Computed values

| Compound | Symmetry | Case | Theory | Remark | Result |
|---|---|---|---|---|---|
| HfPtGe | Pnma | - | r²SCAN | - | net magnetization 0.00 Bohr magnetons per atom |
| InSe:Cd ([Cd] = 10^17.95 cm⁻³, growth temperature 650 °C, anion share 1) | - | - | HSE06 defect energies in mass action | - | log10 p (cm^-3) 17.14; decimal logarithm of the solubility in atoms per cubic centimetre 16.90; dopant supersaturation 0.297 eV |
| Pt3Pd overlayer on Ir(111) (60 °C, 2000 Pa) | - | - | RPBE | - | minimum exchange energy with the second layer 0.65 eV; activation energy of the reaction between O and H atoms 0.89 eV; E_a(OH + H) 0.34 eV |
| CrBe3 | Pm-3m | - | PBE | - | V/N 8.8 Å³/atom |
| La3Ni2IrAl3 | P-62m | (11-21)-oriented surface, spin-unpolarized | r²SCAN | - | γ_surf 1.14 J/m2 |
| Rb2LiVO4 | Cmc21 | - | HSE06 | - | calculated direct gap E_g^dir 5.68 eV |
| CuReO4 | I-4 | - | r2SCAN+rVV10 | - | energy relative to competing phases 96 meV atom⁻¹ |
| LuNiGa2 | Cmcm | - | r²SCAN | - | V/N 16.2 Å³/atom |
| Hf2Si | I4/mcm | (211) surface | r²SCAN | - | work function Φ 4.16 eV |
| CdSnCl6 | R-3 | (0001)-oriented surface | r2SCAN+rVV10 | - | VBM depth below vacuum 8.05 eV |
| orthorhombic strontium stannate | Pnma | - | r²SCAN | - | heat of formation -2.48 eV atom⁻¹ |
| GaSb, doped with 10^16.5 cm⁻³ Mg and 10^15 cm⁻³ O, grown at 700 °C with anion share 0.05 | - | - | VASP (PBEsol) | an upper limit | decimal logarithm of the solubility in atoms per cubic centimetre 10.00 |
| Ni7Cd2B7 | Imma | - | r²SCAN | - | net magnetization 0.00 Bohr magnetons per atom |
| rubidium hexafluorozirconate | Immm | - | r²SCAN | - | calculated band gap 6.32 eV |
| ZrSnO4 | P2/c | - | r²SCAN | - | calculated band gap 4.14 eV |
| Ca3Mg4Ge4 | Immm | (001)-oriented surface | r²SCAN | - | γ_surf 0.77 J/m2 |
| CsIr2P2 | I4/mmm | - | r²SCAN | - | V/N 22.5 Å³/atom |
| guanajuatite (bismuth selenide) | - | - | r²SCAN | - | net magnetization 0.00 Bohr magnetons per atom |
| K2YInO4 | P2/m | start: r²SCAN | GW (G0W0@r2SCAN) | - | calculated band gap 4.71 eV |
| Cs3Li2Y5O10 | R3m | - | r²SCAN | - | net magnetization 0.00 Bohr magnetons per atom |
| MoSiB | Cmcm | - | PBE | - | heat of formation -0.31 eV atom⁻¹ |
| TlZnGaS4 | I-4 | - | r2SCAN+rVV10 | - | calculated band gap 1.55 eV |
| Si: the Si(001) surface with 1 B, 1 Cl and 2 H added, structure 42769b | - | - | Our DFT code (PBEsol) | - | energy relative to the initial configuration -0.56 eV |
| SiO2: α-quartz with 1 B, 2 O and 1 H added, structure 81e25e | - | - | r²SCAN | - | energy relative to the initial configuration -14.51 eV |